We ran r2SCAN meta-GGA on Nb$_3$AsP$_2$ (space group No. 5) (ε$_{biax}$ = -1.6% in the (001) plane) and found that its total energy per atom referenced to zero strain is 12.17 meV atom⁻¹ and its half-trace of the in-plane stress tensor (compression negative) is -7.389 GPa. We ran GFN1-xTB (tight binding) on Ga$_3$Al$_3$P$_4$As$_2$ (space group No. 25) (under uniaxial strain of +2% in the [010] direction) and found that its total energy per atom referenced to zero strain is 2.405 meV atom⁻¹ and its uniaxial stress (tension positive) is 1.669 GPa. When Ga2O3 (space group R-3) (+2.4% uniaxial strain along [0001]) is calculated with DFT (PBEsol), the total energy per atom referenced to zero strain is 3.997 meV atom⁻¹ and the uniaxial stress (tension positive) is 5.310 GPa. When CSi5 (space group P-6m2) (-0.5% biaxial strain in the (0001) plane) is calculated with SevenNet-0 (machine-learned potential), the total energy per atom referenced to zero strain is 0.357 meV atom⁻¹ and the half-trace of the in-plane stress tensor (compression negative) is -0.702 GPa. When BaSrHfTiO$_6$ (space group No. 8) (under uniaxial strain of +1% in the [001] direction) is calculated with DFT (PBE) (remark: doubtful: the reference from which the result counts may be unsound), the total energy per atom referenced to zero strain is 0.546 meV atom⁻¹. When MgGeN2 (space group P3m1) (+3% biaxial strain in the (0001) plane) is calculated with PET-OMAD-S (machine-learned potential), the total energy per atom referenced to zero strain is 18.70 meV atom⁻¹ and the half-trace of the in-plane stress tensor (compression negative) is 7.858 GPa. We ran r2SCAN meta-GGA on ScInN$_2$ (space group No. 123) (under uniaxial strain of -0.5% in the [110] direction) and found that its total energy per atom referenced to zero strain is 0.299 meV atom⁻¹ and its uniaxial stress (tension positive) is -1.380 GPa. When cubic barium fluoride (ε$_{biax}$ = -3% in the (110) plane) is calculated with revTPSS, the total energy per atom referenced to zero strain is 14.10 meV atom⁻¹ and the half-trace of the in-plane stress tensor (compression negative) is -3.162 GPa. When SnGeSi$_2$O$_8$ (space group No. 35) (ε$_{biax}$ = -1% in the (001) plane) is calculated with rigid-ion Morse (force field), the total energy per atom referenced to zero strain is 2.876 meV atom⁻¹ and the half-trace of the in-plane stress tensor (compression negative) is -4.966 GPa. When Sn$_2$SSe$_3$ (space group No. 164) ((0001) biaxial strain, ε$_∥$ = +3%, ε$_⊥$ = 0) is calculated with PBE+D3(BJ), the total energy per atom referenced to zero strain is 17.61 meV atom⁻¹ and the half-trace of the in-plane stress tensor (compression negative) is 3.582 GPa. When CuCoTiO$_4$ (space group No. 74) (ε$_{biax}$ = -0.5% in the (001) plane) is calculated with DFT (PBEsol), the total energy per atom referenced to zero strain is 0.471 meV atom⁻¹ and the half-trace of the in-plane stress tensor (compression negative) is -1.322 GPa. When MgZn$_5$O$_6$ (space group No. 21) (+3% axial strain along [001] at fixed cross-section) is calculated with rigid-ion Morse (force field), the total energy per atom referenced to zero strain is 5.425 meV atom⁻¹ and the uniaxial stress (tension positive) is 4.830 GPa. We ran MACE-MPA-0 (machine-learned potential) on KScCd$_2$F$_8$ (space group No. 8) (+1.5% axial strain along [010] at fixed cross-section) and found that its total energy per atom referenced to zero strain is 1.134 meV atom⁻¹ and its uniaxial stress (tension positive) is 1.267 GPa. When In$_4$AlGa$_3$P$_6$As$_2$ (space group No. 6) (ε$_{biax}$ = -1.6% in the (001) plane) is calculated with SevenNet-l3i5 (machine-learned potential), the total energy per atom referenced to zero strain is 4.834 meV atom⁻¹ and the half-trace of the in-plane stress tensor (compression negative) is -2.006 GPa. When InAlO$_3$ (space group No. 194) (ε$_{biax}$ = -1% in the (10$\bar{1}$0) plane) is calculated with r2SCAN meta-GGA, the total energy per atom referenced to zero strain is 2.237 meV atom⁻¹ and the half-trace of the in-plane stress tensor (compression negative) is -3.325 GPa. When monoclinic Ga2AlInN3P (space group Pm, #6) (-3% (001) biaxial strain) is calculated with RPBE, the total energy per atom referenced to zero strain is 21.31 meV atom⁻¹ and the half-trace of the in-plane stress tensor (compression negative) is -7.703 GPa. When PAsO$_4$ (space group No. 62) (ε$_{biax}$ = -1% in the (100) plane) is calculated with r2SCAN+D3(BJ), the total energy per atom referenced to zero strain is 1.531 meV atom⁻¹ and the half-trace of the in-plane stress tensor (compression negative) is -1.671 GPa. When LiAlH4 (space group P-43m) (+1.5% biaxial strain in the (110) plane, other dimensions held) is calculated with DFT (PBEsol), the total energy per atom referenced to zero strain is 0.511 meV atom⁻¹ and the half-trace of the in-plane stress tensor (compression negative) is 0.773 GPa. When GeSi$_3$C$_3$Sn (space group No. 8) (ε$_{biax}$ = +2.25% in the (001) plane) is calculated with PET-OMAD-S (machine-learned potential), the total energy per atom referenced to zero strain is 11.71 meV atom⁻¹ and the half-trace of the in-plane stress tensor (compression negative) is 5.792 GPa. We ran PET-OMat-S (machine-learned potential) on Al$_2$NP (space group No. 166) (under uniaxial strain of +1.5% in the [1$\bar{1}$00] direction) and found that its total energy per atom referenced to zero strain is 0.681 meV atom⁻¹ and its uniaxial stress (tension positive) is 0.641 GPa. We ran DFT (PBE) on HfZr3O8 (space group P-4m2) (-3% uniaxial strain along [001]) and found that its total energy per atom referenced to zero strain is 9.170 meV atom⁻¹ and its uniaxial stress (tension positive) is -8.807 GPa. When SrCaHf$_2$O$_6$ (space group No. 121) (ε$_{biax}$ = -3.6% in the (001) plane) is calculated with PET-MAD-S 1.6 (machine-learned potential), the total energy per atom referenced to zero strain is 36.44 meV atom⁻¹ and the half-trace of the in-plane stress tensor (compression negative) is -12.97 GPa. We ran PBE+D3(BJ) on Sn$_2$S$_3$Se (space group No. 156) (ε$_{biax}$ = +0.75% in the (0001) plane) and found that its total energy per atom referenced to zero strain is 1.104 meV atom⁻¹ and its half-trace of the in-plane stress tensor (compression negative) is 1.001 GPa. We ran MACE-MPA-0 (machine-learned potential) on TiTaNbCo$_9$ (space group No. 99) (ε$_{biax}$ = -0.8% in the (100) plane) and found that its total energy per atom referenced to zero strain is 1.396 meV atom⁻¹ and its half-trace of the in-plane stress tensor (compression negative) is -2.353 GPa. We ran DFT (PBE) on HfTi$_3$O$_8$ (space group No. 10) ((001) biaxial strain, ε$_∥$ = +2.4%, ε$_⊥$ = 0) and found that its total energy per atom referenced to zero strain is 18.89 meV atom⁻¹ and its half-trace of the in-plane stress tensor (compression negative) is 11.00 GPa. When In$_2$AlN$_3$ (space group No. 36) (under uniaxial strain of -2% in the [010] direction) is calculated with DFT (PBEsol), the total energy per atom referenced to zero strain is 3.485 meV atom⁻¹ and the uniaxial stress (tension positive) is -3.849 GPa. When Nb5P6 (space group P63/mcm) (+0.75% biaxial strain in the (0001) plane) is calculated with PET-MAD-S 1.6 (machine-learned potential), the total energy per atom referenced to zero strain is 1.135 meV atom⁻¹ and the half-trace of the in-plane stress tensor (compression negative) is 1.455 GPa. When Cd$_2$ZnS$_2$Se (space group No. 44) (ε$_{biax}$ = -2.4% in the (010) plane) is calculated with PET-OMAD-S (machine-learned potential), the total energy per atom referenced to zero strain is 8.286 meV atom⁻¹ and the half-trace of the in-plane stress tensor (compression negative) is -2.284 GPa. We ran PET-OMAD-S (machine-learned potential) on BaCaTi$_2$O$_6$ (space group No. 123) (under uniaxial strain of +2% in the [001] direction) and found that its total energy per atom referenced to zero strain is 3.731 meV atom⁻¹ and its uniaxial stress (tension positive) is 4.899 GPa. When a sheet of Mo4Se7S (+2% biaxial strain in its plane) is calculated with Stillinger-Weber (force field), the total energy per atom referenced to zero strain is 9.856 meV atom⁻¹ and the mean in-plane stress (σ$_{xx}$ + σ$_{yy}$)/2 (negative in compression) is 2.420 N/m. We ran GFN1-xTB (tight binding) on Ni$_8$GeSi$_7$ (space group No. 6) (ε$_{biax}$ = -2% in the (100) plane) (remark: doubtful: it relaxed to a cell whose proportions differ from the given one's by over 8%) and found that its total energy per atom referenced to zero strain is 3.516 meV atom⁻¹ and its half-trace of the in-plane stress tensor (compression negative) is -2.108 GPa. When TaWC2 (space group R-3m) (+2.4% uniaxial strain along [1-100]) is calculated with MACE-MPA-0 (machine-learned potential), the total energy per atom referenced to zero strain is 6.083 meV atom⁻¹ and the uniaxial stress (tension positive) is 7.494 GPa.